orthorhombic CoFe intermetallic (Cmmm), (100) surface plane, 8.4-Å-thick slab | GGA-PBEsol | surface energy per unit area: 2.93 J/m^2
TiCrH (Amm2) | GGA-PBE | bulk modulus B: 166 GPa
trigonal ordered Sn0.5Si1.5GeC (P3m1), Sn-site In (InSn), 1 out of 4 | GGA-PBEsol | substitution energy: -0.30 eV
monoclinic nickel tin antimonide (Ni3Sn2Sb2) (C2/m), (001) surface plane, 10.2-Å-thick slab | PW91 | vacuum work function: 4.30 eV
rhombohedral ordered In0.6Ga0.4As0.2Sb0.8 (R3m) | LDA | E_form: -0.10 eV/atom
rhombohedral magnesium aluminum oxide (Mg3Al2O6) (R3m), neutral Al-site vacancy (VAl) (6-fold site), 44-atom supercell, referenced to the pure elements | SevenNet-0 (machine-learned potential) | energy of formation: 9.79 eV
hexagonal titanium molybdenum sulfide (TiMo3S8) (P-6m2) | PBE+D3(BJ) | lattice parameter a: 3.181 angstrom | unit-cell parameter c: 23.91 angstrom
trigonal NiZnSn2 intermetallic (P-3m1) | GGA-PBE | mean density of states in a window of roughly ±0.2 eV centred on E_F: 0.386 states/eV per atom | ⟨v_F⟩: 8.865 10⁵ m/s
alpha-yttrium trialuminide (0001) surface, 6.8-Å-thick slab | GGA-PBE | vacuum work function: 3.37 eV
cadmium telluride (110) surface, 6.9-Å-thick slab | GGA-PBE | theoretical band gap: 1.61 eV; vs measured: bulk CdTe (F-43m): band gap = 1.45 eV (298 K)
monoclinic ordered Sn0.25Ge0.75S0.25Se0.75 (Pm) | LDA (remark: doubtful: it includes the strain energy of another functional's geometry) | E_form: -0.28 eV/atom
Co6Ni2Si3Ge (Pm) | LDA | mean density of states in a window of roughly ±0.4 eV centred on E_F: 0.904 states/eV per atom | spin polarisation in the vicinity of the Fermi level: -21.76 % | maximum local spin moment: 0.633 μ_B